Simulation summary

Calculations on the recoil ejection of F from the surface of Si(100)-2×1 passivated with one OH/H pair per dimer, OH aligned along one side of the row, after OH-to-F exchange at 2.5 nm⁻² (F coordinated to 1 Si of the surface, topmost atom 0.60 Å higher, F kicked straight out along the normal, lateral cell area 1.18 nm², 0 K) with r²SCAN+rVV10 on r²SCAN geometries (remark: the same calculation in r2SCAN missed its lab check on differences between elements' cohesive energies) yield a neutral F removal energy at frozen geometry of 5.82 eV.